Calculated properties

Formula & Symmetry & System & Method & Defect formation energy [eV] \\
\hline
Sc₅InN₆ & C2/m & neutral nitrogen monovacancy (VN) (next to 6 Sc), relative to the pure elements, supercell of 24 atoms & MACE-MPA-0+D3(BJ) (machine-learned potential) & 4.33 \\